First-principles data

Crystal & Space group & System & Theory & Remark & Result & experiment \\
\hline
LiBa2Mg2Al5N8 & P-1 & (01-1) surface & DFT-r2SCAN & - & ionisation potential from a semi-local functional 2.53 eV; semi-local DFT electron affinity (EA) -0.32 eV & - \\
Mg$_3$Sb$_2$As$_2$O$_6$F$_6$ & Fmm2, #42 & - & r²SCAN+rVV10 & - & signed distance to the hull of all other phases (positive above) 41 meV per atom & - \\
Ca3Al2Si3O12 & Ia-3d & - & DFT-r2SCAN & - & mass density 3.60 g/cm^3; signed distance to the hull of all other phases (positive above) -28 meV per atom; E$_{coh}$ per atom 6.38 eV/atom & density = 3.59 g/cm³ (grossular, synthetic) \\
Sc$_4$As$_3$ & I$\bar{4}$3d, #220 & - & DFT-r2SCAN & - & max. atomic moment 0.38 Bohr magnetons; magnetization 0.22 T; absolute spin polarisation at the Fermi level 28 %; magnetic energy difference ΔE = E$_{other}$ − E$_{FM}$ (lowest-energy other order) 10 meV per magnetic atom & - \\
NaTbMgZr$_2$B$_5$ & P$\bar{3}$, #147 & - & r²SCAN+rVV10 & - & formation energy from the elements -0.73 eV/atom & - \\
BaHfN2 & P4/nmm & - & DFT-PBEsol & - & mass density 8.15 g/cm^3 & - \\
Ge3Te2O12 & R-3 & (10-14) surface & DFT-r2SCAN & - & surface energy γ 0.96 J/m2 & - \\
Cs$_2$Y$_2$OF$_6$ & Immm, #71 & - & DFT-HSE06 & - & atomic volume 20.9 Å^3/atom & - \\
InAl$_2$Te$_3$ & C2/m, #12 & - & HSE06+D3 & - & formation energy from the elements -0.38 eV/atom & - \\
TlInSeS & R3m, #160 & (11$\bar{2}$0) surface & r²SCAN+rVV10 & - & surface energy γ 0.54 J/m2 & - \\
Mg$_8$Ga$_{11}$Sn$_8$As$_{27}$ & I$\bar{4}$, #82 & (1 2 3) surface & DFT-r2SCAN & may be polar & surface energy γ 0.71 J/m2 & - \\
YCu$_8$ & Immm, #71 & - & DFT-r2SCAN & - & computed bandgap 0.00 eV & - \\
CuCrO4 & P-1 & - & r²SCAN+U+rVV10 & the magnetic order is undecided & net magnetization 0.17 μ_B/atom & - \\
Sr$_2$CuSiI & P6$_3$/mmc, #194 & - & r²SCAN+rVV10 & - & mass density 4.60 g/cm^3; signed distance to the hull of all other phases (positive above) -80 meV per atom; E$_{coh}$ per atom 3.82 eV/atom & - \\
Hf4O5 & I4/m & (110) surface & DFT-r2SCAN & - & surface energy γ 0.16 J/m2 & - \\
La$_3$ThO$_6$I & Cmcm, #63 & - & DFT-r2SCAN & - & atomic volume 21.0 Å^3/atom & - \\